{"compound": "wurtzite GaN with Mg on 16.7% of the cation sites and Sn on 16.7% of the cation sites", "system": "stress-free, one quasi-random Ga32Mg8Sn8N48 cell, uniform polarization reversal through the layered hexagonal structure", "method": "DFT-LDA", "remark": "the same calculation in r2SCAN+rVV10 missed its lab check; real films switch at far lower fields", "ideal coercive field from the steepest point of the switching energy profile, forward [MV/cm]": 32.1, "backward intrinsic coercive field (maximum-slope estimate from the switching path) [MV/cm]": 31.9}
{"compound": "wurtzite GaN with Sr on 4.17% of the cation sites and Ge on 4.17% of the cation sites", "system": "stress-free, one quasi-random Ga44Sr2Ge2N48 cell, uniform polarization reversal through the layered hexagonal structure", "method": "DFT-LDA", "remark": "the same calculation in r2SCAN+rVV10 missed its lab check; real films switch at far lower fields", "ideal coercive field from the steepest point of the switching energy profile, forward [MV/cm]": 42.4, "backward intrinsic coercive field (maximum-slope estimate from the switching path) [MV/cm]": 42.9}
{"compound": "Ce-substituted Pca2₁ Hf0.5Zr0.5O2, 12.5% of cation sites", "system": "(111) film at 0% biaxial strain, one quasi-random Hf14Zr14Ce4O64 cell, uniform polarization reversal through the tetragonal structure", "method": "r2SCAN+rVV10", "remark": "this method missed its lab check; real films switch at far lower fields", "ideal coercive field from the steepest point of the switching energy profile, forward [MV/cm]": 10.3, "backward intrinsic coercive field (maximum-slope estimate from the switching path) [MV/cm]": 10.0}
{"compound": "polar orthorhombic (Pca21) Hf0.5Zr0.5O2 with Y on 12.5% of the cation sites and compensating vacancies on 3.12% of the O sites", "system": "(001) film at 0% biaxial strain, one quasi-random Hf14Zr14Y4O62 cell, uniform polarization reversal with oxygen crossing the cation planes, through Pbcm", "method": "DFT (r2SCAN)", "remark": "the same calculation in r2SCAN+rVV10 missed its lab check; real films switch at far lower fields", "ideal coercive field from the steepest point of the switching energy profile, forward [MV/cm]": 21.4, "backward intrinsic coercive field (maximum-slope estimate from the switching path) [MV/cm]": 30.1}
{"compound": "polar o-ZrO2 co-doped with cation-site Al (3.12%) and anion-site H (1.56%)", "system": "stress-free, one quasi-random Zr31AlO63H cell, uniform polarization reversal with oxygen crossing the cation planes, through Pbcm", "method": "DFT (r2SCAN)", "remark": "the same calculation in r2SCAN+rVV10 missed its lab check; real films switch at far lower fields", "ideal coercive field from the steepest point of the switching energy profile, forward [MV/cm]": 14.6, "backward intrinsic coercive field (maximum-slope estimate from the switching path) [MV/cm]": 13.2}
{"compound": "polar orthorhombic HfO2 (space group 29) with cation-site Mg at 6.25% and compensating O vacancies on 3.12% of the O sublattice", "system": "(111) film at 0% biaxial strain, one quasi-random Hf30Mg2O62 cell, uniform polarization reversal through the tetragonal structure", "method": "DFT (r2SCAN)", "remark": "the same calculation in r2SCAN+rVV10 missed its lab check; the tetragonal structure is distorted; real films switch at far lower fields", "ideal coercive field from the steepest point of the switching energy profile, forward [MV/cm]": 14.5, "backward intrinsic coercive field (maximum-slope estimate from the switching path) [MV/cm]": 12.5}
{"compound": "wurtzite-phase AlN in which 25% of the cations are replaced by magnesium and 25% by hafnium, with every second basal cation layer left undoped", "system": "stress-free, Al24Mg12Hf12N48 cell, uniform polarization reversal through the layered hexagonal structure", "method": "DFT-LDA", "remark": "the same calculation in r2SCAN+rVV10 missed its lab check; real films switch at far lower fields", "ideal coercive field from the steepest point of the switching energy profile, forward [MV/cm]": 7.0, "backward intrinsic coercive field (maximum-slope estimate from the switching path) [MV/cm]": 7.1}
{"compound": "Ca-Ti co-doped wurtzite AlN with 8.33% Ca and 8.33% Ti on the cation sites", "system": "(0001) film at +1% biaxial strain, one quasi-random Al40Ca4Ti4N48 cell, uniform polarization reversal through the layered hexagonal structure", "method": "DFT (r2SCAN)", "remark": "the same calculation in r2SCAN+rVV10 missed its lab check; real films switch at far lower fields", "ideal coercive field from the steepest point of the switching energy profile, forward [MV/cm]": 28.8, "backward intrinsic coercive field (maximum-slope estimate from the switching path) [MV/cm]": 27.7}
{"compound": "Si-substituted Pca2₁ Hf0.75Zr0.25O2, 6.25% of cation sites", "system": "stress-free, one quasi-random Hf23Zr7Si2O64 cell, uniform polarization reversal with oxygen crossing the cation planes, through Pbcm", "method": "DFT (PBEsol)", "remark": "the same calculation in r2SCAN+rVV10 missed its lab check; real films switch at far lower fields", "ideal coercive field from the steepest point of the switching energy profile, forward [MV/cm]": 20.4, "backward intrinsic coercive field (maximum-slope estimate from the switching path) [MV/cm]": 20.4}
{"compound": "polar orthorhombic (Pca21) HfO2 with Y on 12.5% of the cation sites and compensating vacancies on 3.12% of the O sites, with the dopants filling adjacent cation planes in turn, normal to the polar phase's c axis", "system": "stress-free, Hf28Y4O62 cell, uniform polarization reversal with oxygen crossing the cation planes, through Pbcm", "method": "r2SCAN+rVV10", "remark": "this method missed its lab check; a more distorted form of the stress-free polar phase is lower; includes an atom's hop to another site; real films switch at far lower fields", "ideal coercive field from the steepest point of the switching energy profile, forward [MV/cm]": 20.8, "backward intrinsic coercive field (maximum-slope estimate from the switching path) [MV/cm]": 22.1}
{"compound": "polar orthorhombic HfO2 (space group Pca2_1) with 3.12% of the cations replaced by Ca and 6.25% by Ta", "system": "stress-free, one quasi-random Hf29Ta2CaO64 cell, uniform polarization reversal through the tetragonal structure", "method": "DFT-LDA", "remark": "the same calculation in r2SCAN+rVV10 missed its lab check; real films switch at far lower fields", "ideal coercive field from the steepest point of the switching energy profile, forward [MV/cm]": 17.2, "backward intrinsic coercive field (maximum-slope estimate from the switching path) [MV/cm]": 17.5}
{"compound": "nitrogen-doped polar orthorhombic Hf0.5Zr0.5O2 (space group Pca2_1), N on 3.12% of anion sites, compensating V_O on 1.56% of O sites", "system": "(111) film at 0% biaxial strain, one quasi-random Hf16Zr16O61N2 cell, uniform polarization reversal with the polar and spacer layers swapping roles", "method": "DFT (r2SCAN)", "remark": "the same calculation in r2SCAN+rVV10 missed its lab check; real films switch at far lower fields", "ideal coercive field from the steepest point of the switching energy profile, forward [MV/cm]": 12.4, "backward intrinsic coercive field (maximum-slope estimate from the switching path) [MV/cm]": 8.3}
{"compound": "wurtzite Al0.75Sc0.25N with As on 2.08% of the anion sites", "system": "stress-free, one quasi-random Al36Sc12N47As cell, uniform polarization reversal through the layered hexagonal structure", "method": "r2SCAN+rVV10", "remark": "this method missed its lab check; real films switch at far lower fields", "ideal coercive field from the steepest point of the switching energy profile, forward [MV/cm]": 19.7, "backward intrinsic coercive field (maximum-slope estimate from the switching path) [MV/cm]": 19.1}
{"compound": "polar orthorhombic (Pca21) HfO2 with Lu on 6.25% of the cation sites and compensating vacancies on 1.56% of the O sites", "system": "(111) film at 0% biaxial strain, one quasi-random Hf30Lu2O63 cell, uniform polarization reversal with oxygen crossing the cation planes, through Pbcm", "method": "DFT-LDA", "remark": "the same calculation in r2SCAN+rVV10 missed its lab check; real films switch at far lower fields", "ideal coercive field from the steepest point of the switching energy profile, forward [MV/cm]": 20.5, "backward intrinsic coercive field (maximum-slope estimate from the switching path) [MV/cm]": 19.4}
{"compound": "polar orthorhombic Hf0.5Zr0.5O2 (space group Pca2_1) with 6.25% of the cations replaced by Sr and 12.5% by Ta", "system": "stress-free, one quasi-random Hf13Zr13Ta4Sr2O64 cell, uniform polarization reversal with oxygen crossing the cation planes, through Pbcm", "method": "DFT-LDA", "remark": "the same calculation in r2SCAN+rVV10 missed its lab check; real films switch at far lower fields", "ideal coercive field from the steepest point of the switching energy profile, forward [MV/cm]": 14.6, "backward intrinsic coercive field (maximum-slope estimate from the switching path) [MV/cm]": 16.8}
{"compound": "Ga-Gd co-doped wurtzite AlN with 8.33% Ga and 8.33% Gd on the cation sites", "system": "stress-free, one quasi-random Al40Ga4Gd4N48 cell, uniform polarization reversal through the layered hexagonal structure", "method": "DFT-LDA", "remark": "the same calculation in r2SCAN+rVV10 missed its lab check; real films switch at far lower fields", "ideal coercive field from the steepest point of the switching energy profile, forward [MV/cm]": 28.3, "backward intrinsic coercive field (maximum-slope estimate from the switching path) [MV/cm]": 28.5}
{"compound": "Zn-Zr co-doped wurtzite AlN with 8.33% Zn and 8.33% Zr on the cation sites", "system": "(0001) film at -3% biaxial strain, one quasi-random Al40Zn4Zr4N48 cell, uniform polarization reversal through the layered hexagonal structure", "method": "DFT-LDA", "remark": "the same calculation in r2SCAN+rVV10 missed its lab check; real films switch at far lower fields", "ideal coercive field from the steepest point of the switching energy profile, forward [MV/cm]": 45.7, "backward intrinsic coercive field (maximum-slope estimate from the switching path) [MV/cm]": 45.3}
{"compound": "wurtzite GaN with Mg on 4.17% of the cation sites and Ge on 4.17% of the cation sites", "system": "stress-free, one quasi-random Ga44Mg2Ge2N48 cell, uniform polarization reversal through the layered hexagonal structure", "method": "DFT (PBEsol)", "remark": "the same calculation in r2SCAN+rVV10 missed its lab check; real films switch at far lower fields", "ideal coercive field from the steepest point of the switching energy profile, forward [MV/cm]": 39.6, "backward intrinsic coercive field (maximum-slope estimate from the switching path) [MV/cm]": 39.6}
{"compound": "wurtzite AlN with Zn on 16.7% of the cation sites and Zr on 16.7% of the cation sites", "system": "(0001) film at +3% biaxial strain, one quasi-random Al32Zn8Zr8N48 cell, uniform polarization reversal through the layered hexagonal structure", "method": "DFT (PBEsol)", "remark": "the same calculation in r2SCAN+rVV10 missed its lab check; real films switch at far lower fields", "ideal coercive field from the steepest point of the switching energy profile, forward [MV/cm]": 13.7, "backward intrinsic coercive field (maximum-slope estimate from the switching path) [MV/cm]": 13.2}
{"compound": "polar orthorhombic HfO2 (space group 29) with cation-site In at 6.25% and compensating O vacancies on 1.56% of the O sublattice", "system": "(111) film at +2% biaxial strain, one quasi-random Hf30In2O63 cell, uniform polarization reversal through the tetragonal structure", "method": "r2SCAN+rVV10", "remark": "this method missed its lab check; the tetragonal structure is distorted; real films switch at far lower fields", "ideal coercive field from the steepest point of the switching energy profile, forward [MV/cm]": 12.4, "backward intrinsic coercive field (maximum-slope estimate from the switching path) [MV/cm]": 15.0}
{"compound": "wurtzite ZnS containing 25 at.% calcium relative to total cations", "system": "stress-free, one quasi-random Zn36Ca12S48 cell, uniform polarization reversal through the layered hexagonal structure", "method": "DFT-LDA", "remark": "the same calculation in r2SCAN+rVV10 missed its lab check; real films switch at far lower fields", "ideal coercive field from the steepest point of the switching energy profile, forward [MV/cm]": 25.9, "backward intrinsic coercive field (maximum-slope estimate from the switching path) [MV/cm]": 24.0}
{"compound": "polar orthorhombic (Pca21) HfO2 with Al on 6.25% of the cation sites and Nb on 6.25% of the cation sites", "system": "(001) film at -2% biaxial strain, one quasi-random Hf28Al2Nb2O64 cell, uniform polarization reversal with oxygen crossing the cation planes, through Pbcm", "method": "DFT-LDA", "remark": "the same calculation in r2SCAN+rVV10 missed its lab check; real films switch at far lower fields", "ideal coercive field from the steepest point of the switching energy profile, forward [MV/cm]": 17.3, "backward intrinsic coercive field (maximum-slope estimate from the switching path) [MV/cm]": 14.4}
{"compound": "polar orthorhombic Hf0.5Zr0.5O2 (space group Pca2_1) with 3.12% of the cations replaced by Ga and 3.12% by P", "system": "stress-free, one quasi-random Hf15Zr15GaPO64 cell, uniform polarization reversal with the polar and spacer layers swapping roles", "method": "DFT (PBEsol)", "remark": "the same calculation in r2SCAN+rVV10 missed its lab check; another path to the same state is lower; real films switch at far lower fields", "ideal coercive field from the steepest point of the switching energy profile, forward [MV/cm]": 20.5, "backward intrinsic coercive field (maximum-slope estimate from the switching path) [MV/cm]": 20.0}
{"compound": "polar orthorhombic (Pca21) HfO2 with Mg on 3.12% of the cation sites and Ta on 6.25% of the cation sites", "system": "stress-free, one quasi-random Hf29Ta2MgO64 cell, uniform polarization reversal with oxygen crossing the cation planes, through Pbcm", "method": "DFT (PBEsol)", "remark": "the same calculation in r2SCAN+rVV10 missed its lab check; real films switch at far lower fields", "ideal coercive field from the steepest point of the switching energy profile, forward [MV/cm]": 17.6, "backward intrinsic coercive field (maximum-slope estimate from the switching path) [MV/cm]": 17.8}